First-principles data

At the r2SCAN+rVV10 level, Pb2ThO4 [I4/mmm] shows a bulk modulus B of 53 GPa.

At the r²SCAN level, Sn3SiO4(PO4)2 [P1] shows a bulk modulus B of 54 GPa.